Simulation summary

Formula  Space group  Theory  Result
Ba6Bi3N2  I4/mmm  MACE-MPA-0 (machine-learned potential)  C44 11.31 GPa; Poisson's ratio (Hill) 0.210; longitudinal wave speed cL in a polycrystal 2.414 km s⁻¹; vt (polycrystal) 1.463 km s⁻¹; ΘD (elastic) 139.7 K
ScTaRu  Pmmm  PET-OMat-S (machine-learned potential)  Voigt–Reuss–Hill shear modulus 74.71 GPa; Young's modulus (Voigt–Reuss–Hill average) 192.7 GPa; Poisson's ratio (Hill) 0.290; longitudinal wave speed cL in a polycrystal 4.929 km s⁻¹; vt (polycrystal) 2.683 km s⁻¹; ΘD (elastic) 343.6 K